Simulation summary

## Y$_{2}$Ni$_{2}$Se (R$\bar{3}$m)
BEEF-vdW results
net moment: 0.04 μB per atom

## Ir$_{2}$CoZn, (100)-oriented slab, around 9 angstroms thick, outermost cobalt swapped out for manganese
r2SCAN results
net moment: 0.63 μB per atom

## Cr4InAlC2 (P-6m2)
rMS-RPBEl results
remark: doubtful: a missing or small moment may come from starting with too little spin, or none
density of states within about 0.4 eV of the Fermi level: 0.817 states/eV per atom

## HfTiAuCu (P4mm), copper-site cobalt (Co$_{\mathrm{Cu}}$), 25% Co-doped
HISS results
density of states within about 0.4 eV of the Fermi level: 0.460 states/eV per atom

## Ca$_{2}$PtAuN (P4/mmm), neutral antisite platinum on the gold sublattice (Pt$_{\mathrm{Au}}$), 30-atom supercell, elemental reference states
SCAN+rVV10 results
remark: doubtful: it includes the strain energy of another functional's geometry
defect formation energy: 0.22 eV

## VW$_{2}$GeSi$_{5}$ (Fmm2), (100)-oriented surface, film thickness 6.8 Å
HSE06 results
density of states within about 0.2 eV of the Fermi level: 0.223 states/eV per atom
spin polarisation near the Fermi level: -50.69 %
largest spin moment on one atom: 2.035 μB

## Pd$_{5}$CdP (P4/mmm), neutral missing cadmium atom (v$_{\mathrm{Cd}}$), 28-atom supercell, elemental reference states
SCAN+rVV10 results
remark: doubtful: it includes the strain energy of another functional's geometry
defect formation energy: 3.06 eV

## Y$_{5}$SiSe$_{5}$ (C2/m), (100)-oriented surface, film thickness 6.1 Å
LDA results
density of states within about 0.2 eV of the Fermi level: 0.333 states/eV per atom

## TaMo$_{10}$ (C2/m), (100)-oriented surface, film thickness 11.2 Å
vdW-DF-C09 results
work function: 3.52 eV

## antiperovskite Ni$_{3}$ZnN, nitrogen-site oxygen (O$_{\mathrm{N}}$), 1 out of 8
revTPSS results
density of states within about 0.4 eV of the Fermi level: 0.696 states/eV per atom

## Na$_{4}$AuCoO$_{5}$ (Cmcm), neutral missing oxygen atom (v$_{\mathrm{O}}$) (3-fold site), 44 atoms per supercell
r2SCAN+rVV10 results
net spin moment of the cell: 14 μB
largest spin moment on one atom: 2.811 μB

## ordered ZnS$_{0.5}$Te$_{0.5}$ (R3m), (11$\bar{2}$0)-oriented surface, film thickness 4.0 Å
SCAN results
electron affinity: 2.92 eV

## L12 MnPt$_{3}$, (311)-oriented surface, film thickness 5.8 Å
SevenNet-0 (machine-learned potential) results
surface energy: 2.00 J/m²

## Mg3Cd2HgTe6 (Cm)
evGW0@r2SCAN results
calculated band gap: 2.11 eV

## Nb$_{4}$Pt (C2/m)
SevenNet-0 (machine-learned potential) results
energy of formation: -0.23 eV per atom

## Sn$_{3}$InGe$_{11}$C$_{3}$ (P1), near configuration
HSE06 results
density of states within about 0.4 eV of the Fermi level: 0.185 states/eV per atom